- MgScRhPd [No. 216], (110) face, 4.5 Å thick: DFT-HSE06 work function 3.9 eV